Compound & Case & Method & Remark & Result \\
\hline
GaSe on PtSe2 & - & r2SCAN+rVV10 with HSE06 band edges & - & electron barrier from the lower sheet into the upper 0.694 eV \\
molybdenum disilicide/gallium nitride (0001) interface & - & r2SCAN with HSE06 band edges & this method failed its lab check & electron barrier 1.17 eV; hole barrier 1.98 eV \\
Cl (interstitial) at the boundary between the GaAs layer and the underlying Ge(001) & 1.55×10¹⁴ atoms/cm² & HSE06 & another sort of site lies lower & segregation energy (from the interior of Ge) -0.18 eV \\
monolayer HfSe2 on Pd(100) & - & r2SCAN+rVV10 & - & unrelaxed work of separation 1.318 J/m²; spacing 2.208 Å; work function of the contact 5.192 eV; change of vacuum level on adding the sheet -0.170 eV \\
Pca21 Bi2MoO6(100) on F-43m AlP(100) & - & r2SCAN+rVV10 & - & shortest distance across 1.68 Å; interface dipole -0.78 eV \\
HfNI on phosphorene & - & r2SCAN+rVV10 with HSE06 band edges & this method failed a lab check: barrier for holes & hole barrier from the lower sheet into the upper -0.136 eV \\
monoclinic hexaindium heptasulfide (101)/cubic aluminum phosphide (110) junction & - & r2SCAN+rVV10 with HSE06 band edges & - & valence offset (film less substrate) 0.82 eV; conduction offset (film less substrate) -0.74 eV \\
CsCl-type PrMg(100) on stannite-type silver zinc tin sulfide (001) & - & r2SCAN+rVV10 & - & shortest distance across 2.61 Å; interface dipole -2.14 eV \\
cubic scandium trialuminide (110) on tetragonal InGaP₂(100) [zincblende (110)] & - & r2SCAN+rVV10 & - & shortest distance across 2.67 Å; interface dipole -1.14 eV \\
vanadium disilicide/silicon(001) interface, with interfacial Ga & - & r2SCAN & - & interface energy 1.67 J/m² \\
tetragonal InGaAs₂(001) [zincblende (100)] on tetragonal calcium hydride chloride (001) & - & r2SCAN+rVV10 & - & work of separation 0.18 J/m²; shortest distance across 3.32 Å; interface dipole 0.17 eV \\
HfZn₂/cadmium sulfide (0001̄) interface & - & r2SCAN & - & interface energy -0.42 J/m² \\
wolframite-type indium niobate (110)/pyrochlore lutetium stannate (110) junction & - & r2SCAN+rVV10 with HSE06 band edges & - & valence offset (film less substrate) -0.11 eV; conduction offset (film less substrate) 0.31 eV \\
P6/mmm ThNi2(10-10) on Pnma LaInO3(100) & - & r2SCAN+rVV10 with HSE06 band edges & this method failed a lab check: a barrier's change between two metals on one substrate & electron barrier 1.39 eV; hole barrier 2.96 eV \\
ScCo/diamond(110) interface & - & r2SCAN & - & interface energy 3.52 J/m² \\
Al₀.₅In₀.₅P/Ga₀.₆₂₅Al₀.₃₇₅As heterostructure on a (001) GaAs substrate & - & HSE06 with spin–orbit coupling & - & electron barrier from the first layer into the second 0.166 eV; hole barrier from the first layer into the second -0.553 eV; calculated first layer's gap 2.199 eV; calculated second layer's gap 1.812 eV \\
hexagonal LaCu₂(0001) on monoclinic vanadium pentoxide (001) & - & r2SCAN+rVV10 & - & shortest distance across 2.31 Å; interface dipole -4.25 eV \\
Nb₃Pt/Ga₂AsSb(110) interface & - & r2SCAN & - & interface energy 0.67 J/m² \\
nickel monoaluminide/indium phosphide (001) interface & - & r2SCAN & - & interface energy 1.09 J/m² \\
rhombohedral zinc metagermanate (0001) on rhombohedral alumina(0001) & - & r2SCAN+rVV10 & - & work of separation 2.73 J/m²; shortest distance across 2.09 Å; interface dipole -1.40 eV \\
a-SiO₂/largely crystalline HfO₂ with a mixed PO_x–VO_x layer (50% P, 50% V, dose 10.9×10¹⁴ cations/cm²) & - & r2SCAN with HSE06's opening & a learned potential made the glass; this method failed its lab check & calculated slab gap 2.676 eV \\
a-HfO₂ with a Sc₃Nb metal gate & - & r2SCAN & a learned potential made the glass & work function of the parted electrode 3.143 eV; unrelaxed work of separation 4.008 J/m² \\
R-3m Bi2Te2Se(0001) on P4/nmm WO3(001) & - & r2SCAN+rVV10 & - & work of separation 0.21 J/m²; shortest distance across 3.07 Å; interface dipole -1.15 eV \\
O (interstitial) at the boundary between the Si₀.₇₅Ge₀.₂₅ layer and the underlying Si(001) & 1.69×10¹⁴ atoms/cm² & r2SCAN & the alloy is an ordered stand-in; a nearly equal site gives another shift & segregation energy (from the interior of Si) -0.05 eV; segregation energy (from the interior of Si0.75Ge0.25) 0.03 eV; partition energy (inside Si0.75Ge0.25 less inside Si) -0.07 eV; shift of the band offsets (Si0.75Ge0.25 less Si) 0.07 eV \\